Simulation summary

Sb2Te (P-3m1) / r2SCAN+D4 / majority-minus-minority spin polarisation of the current 0.00 % / √⟨v_F²⟩ 13.70 10⁵ m/s / ħω_p,a 8.76 eV / ωp,b 8.76 eV / c-axis plasma energy ħω_p 9.36 eV / lowest intraband plasma frequency over all polarization directions 8.76 eV
Sr14Ge11N6 (Pmn21, no. 31) / r2SCAN+rVV10 / majority-minus-minority spin polarisation of the current 0.00 % / √⟨v_F²⟩ 4.36 10⁵ m/s / lowest intraband plasma frequency over all polarization directions 0.24 eV / bulk resistivity times mean free path, ρ0λ 68.9 10⁻¹⁶ Ω m² / best-axis ρλ product 23.8 10⁻¹⁶ Ω m² / ωp,max 3.25 eV
Zr3ScC4 (Pm-3m, no. 221) / r2SCAN / majority-minus-minority spin polarisation of the current 0.00 % / lowest intraband plasma frequency over all polarization directions 4.92 eV / maximum directional plasma frequency ωp,max 4.92 eV / bulk resistivity times mean free path, ρ0λ 13.7 10⁻¹⁶ Ω m² / best-axis ρλ product 13.7 10⁻¹⁶ Ω m² / resistivity × electron MFP, worst axis 13.7 10⁻¹⁶ Ω m²
Ga3ZnNa2F12 (P-1, no. 2) / r2SCAN / majority-minus-minority spin polarisation of the current 0.00 % / lowest intraband plasma frequency over all polarization directions 2.69 eV / maximum directional plasma frequency ωp,max 2.84 eV / bulk resistivity times mean free path, ρ0λ 47.7 10⁻¹⁶ Ω m² / best-axis ρλ product 46.3 10⁻¹⁶ Ω m² / resistivity × electron MFP, worst axis 49.0 10⁻¹⁶ Ω m²
Ta4CN3 (P-6m2) / r2SCAN / majority-minus-minority spin polarisation of the current 0.00 % / lowest intraband plasma frequency over all polarization directions 2.84 eV / maximum directional plasma frequency ωp,max 4.35 eV / bulk resistivity times mean free path, ρ0λ 13.6 10⁻¹⁶ Ω m² / best-axis ρλ product 10.9 10⁻¹⁶ Ω m² / resistivity × electron MFP, worst axis 26.8 10⁻¹⁶ Ω m²
Ho2CsTe3 (P-6m2, no. 187) / r2SCAN / majority-minus-minority spin polarisation of the current -1 % / lowest intraband plasma frequency over all polarization directions 0.67 eV / maximum directional plasma frequency ωp,max 2.79 eV / bulk resistivity times mean free path, ρ0λ 45.3 10⁻¹⁶ Ω m² / best-axis ρλ product 31.5 10⁻¹⁶ Ω m² / resistivity × electron MFP, worst axis 386.7 10⁻¹⁶ Ω m²
SnTlO3 (Pm-3m, no. 221) / r2SCAN+rVV10 / majority-minus-minority spin polarisation of the current 0.00 % / √⟨v_F²⟩ 4.22 10⁵ m/s / lowest intraband plasma frequency over all polarization directions 3.60 eV / bulk resistivity times mean free path, ρ0λ 17.0 10⁻¹⁶ Ω m² / best-axis ρλ product 17.0 10⁻¹⁶ Ω m² / resistivity × electron MFP, worst axis 17.0 10⁻¹⁶ Ω m²
In2IrLi (Fm-3m, no. 225) / r2SCAN+rVV10 / majority-minus-minority spin polarisation of the current 0.00 % / √⟨v_F²⟩ 9.80 10⁵ m/s / lowest intraband plasma frequency over all polarization directions 7.18 eV / bulk resistivity times mean free path, ρ0λ 9.6 10⁻¹⁶ Ω m² / best-axis ρλ product 9.6 10⁻¹⁶ Ω m² / resistivity × electron MFP, worst axis 9.6 10⁻¹⁶ Ω m²
KTaTe3 (Pnma) / r2SCAN / majority-minus-minority spin polarisation of the current 0.00 % / lowest intraband plasma frequency over all polarization directions 0.13 eV / maximum directional plasma frequency ωp,max 0.48 eV / best-axis ρλ product 565.8 10⁻¹⁶ Ω m² / √⟨v_F²⟩ 2.11 10⁵ m/s / ħω_p,a 0.13 eV
Ir4Li5F (P63/mmc, no. 194) / r2SCAN+rVV10 / majority-minus-minority spin polarisation of the current 0.00 % / √⟨v_F²⟩ 6.66 10⁵ m/s / lowest intraband plasma frequency over all polarization directions 0.10 eV / bulk resistivity times mean free path, ρ0λ 9.1 10⁻¹⁶ Ω m² / best-axis ρλ product 6.1 10⁻¹⁶ Ω m² / maximum directional plasma frequency ωp,max 8.19 eV
Bi2Nd3O2 (I4/mmm, no. 139) / r2SCAN+rVV10 / majority-minus-minority spin polarisation of the current 0.00 % / √⟨v_F²⟩ 5.83 10⁵ m/s / lowest intraband plasma frequency over all polarization directions 0.31 eV / bulk resistivity times mean free path, ρ0λ 25.5 10⁻¹⁶ Ω m² / best-axis ρλ product 17.1 10⁻¹⁶ Ω m² / maximum directional plasma frequency ωp,max 4.51 eV
Cu3In (Pm-3m) / r2SCAN+rVV10 / majority-minus-minority spin polarisation of the current 0.00 % / √⟨v_F²⟩ 12.61 10⁵ m/s / lowest intraband plasma frequency over all polarization directions 9.17 eV / bulk resistivity times mean free path, ρ0λ 7.5 10⁻¹⁶ Ω m² / best-axis ρλ product 7.5 10⁻¹⁶ Ω m² / resistivity × electron MFP, worst axis 7.5 10⁻¹⁶ Ω m²
LuC (Fm-3m) / r2SCAN / majority-minus-minority spin polarisation of the current 0.00 % / lowest intraband plasma frequency over all polarization directions 7.16 eV / maximum directional plasma frequency ωp,max 7.16 eV / bulk resistivity times mean free path, ρ0λ 6.4 10⁻¹⁶ Ω m² / best-axis ρλ product 6.4 10⁻¹⁶ Ω m² / resistivity × electron MFP, worst axis 6.4 10⁻¹⁶ Ω m²
SnRhNd (P-62m, no. 189) / r2SCAN / majority-minus-minority spin polarisation of the current 0.00 % / lowest intraband plasma frequency over all polarization directions 2.67 eV / maximum directional plasma frequency ωp,max 3.30 eV / bulk resistivity times mean free path, ρ0λ 19.8 10⁻¹⁶ Ω m² / best-axis ρλ product 15.2 10⁻¹⁶ Ω m² / resistivity × electron MFP, worst axis 23.4 10⁻¹⁶ Ω m²
Ir2Sn3 (P-3m1) / r2SCAN / majority-minus-minority spin polarisation of the current 0.00 % / lowest intraband plasma frequency over all polarization directions 3.39 eV / maximum directional plasma frequency ωp,max 4.79 eV / bulk resistivity times mean free path, ρ0λ 20.8 10⁻¹⁶ Ω m² / best-axis ρλ product 17.9 10⁻¹⁶ Ω m² / resistivity × electron MFP, worst axis 30.9 10⁻¹⁶ Ω m²
CuSe (P-3m1) / r2SCAN / majority-minus-minority spin polarisation of the current 0.00 % / lowest intraband plasma frequency over all polarization directions 2.50 eV / maximum directional plasma frequency ωp,max 3.84 eV / bulk resistivity times mean free path, ρ0λ 17.8 10⁻¹⁶ Ω m² / best-axis ρλ product 14.3 10⁻¹⁶ Ω m² / resistivity × electron MFP, worst axis 34.7 10⁻¹⁶ Ω m²
In3Se4 (R-3m) / r2SCAN / majority-minus-minority spin polarisation of the current 0.00 % / lowest intraband plasma frequency over all polarization directions 1.32 eV / maximum directional plasma frequency ωp,max 3.99 eV / bulk resistivity times mean free path, ρ0λ 38.3 10⁻¹⁶ Ω m² / best-axis ρλ product 27.0 10⁻¹⁶ Ω m² / resistivity × electron MFP, worst axis 237.2 10⁻¹⁶ Ω m²
KAu8Ga14 (I4mm) / r2SCAN+rVV10 / majority-minus-minority spin polarisation of the current 0.00 % / √⟨v_F²⟩ 8.08 10⁵ m/s / lowest intraband plasma frequency over all polarization directions 2.41 eV / bulk resistivity times mean free path, ρ0λ 15.8 10⁻¹⁶ Ω m² / best-axis ρλ product 11.6 10⁻¹⁶ Ω m² / resistivity × electron MFP, worst axis 59.3 10⁻¹⁶ Ω m²
TaHf3C4 (R-3m, no. 166) / r2SCAN / majority-minus-minority spin polarisation of the current 0.00 % / lowest intraband plasma frequency over all polarization directions 4.60 eV / maximum directional plasma frequency ωp,max 5.04 eV / bulk resistivity times mean free path, ρ0λ 15.6 10⁻¹⁶ Ω m² / best-axis ρλ product 14.6 10⁻¹⁶ Ω m² / resistivity × electron MFP, worst axis 18.0 10⁻¹⁶ Ω m²
ordered ZnGa0.5Al1.5 (Cmcm, no. 63) / r2SCAN / majority-minus-minority spin polarisation of the current 0.00 %
Hg2Te (P-3m1, no. 164) / r2SCAN / majority-minus-minority spin polarisation of the current 0.00 % / lowest intraband plasma frequency over all polarization directions 5.69 eV / maximum directional plasma frequency ωp,max 6.01 eV / bulk resistivity times mean free path, ρ0λ 15.6 10⁻¹⁶ Ω m² / best-axis ρλ product 13.7 10⁻¹⁶ Ω m² / resistivity × electron MFP, worst axis 16.8 10⁻¹⁶ Ω m²
InNi2Ti2 (P4/mbm, no. 127) / r2SCAN / majority-minus-minority spin polarisation of the current 0.00 % / lowest intraband plasma frequency over all polarization directions 2.06 eV / maximum directional plasma frequency ωp,max 5.24 eV / bulk resistivity times mean free path, ρ0λ 15.6 10⁻¹⁶ Ω m² / best-axis ρλ product 7.3 10⁻¹⁶ Ω m² / resistivity × electron MFP, worst axis 35.9 10⁻¹⁶ Ω m²
SnPd5Ge2 (I4/mcm, no. 140) / r2SCAN / majority-minus-minority spin polarisation of the current 0.00 % / lowest intraband plasma frequency over all polarization directions 3.72 eV / maximum directional plasma frequency ωp,max 4.88 eV / bulk resistivity times mean free path, ρ0λ 18.6 10⁻¹⁶ Ω m² / best-axis ρλ product 13.7 10⁻¹⁶ Ω m² / resistivity × electron MFP, worst axis 22.8 10⁻¹⁶ Ω m²
L12 ScAl3 (Pm-3m) / r2SCAN / majority-minus-minority spin polarisation of the current 0.00 % / lowest intraband plasma frequency over all polarization directions 5.94 eV / maximum directional plasma frequency ωp,max 5.94 eV / bulk resistivity times mean free path, ρ0λ 13.2 10⁻¹⁶ Ω m² / best-axis ρλ product 13.2 10⁻¹⁶ Ω m² / resistivity × electron MFP, worst axis 13.2 10⁻¹⁶ Ω m²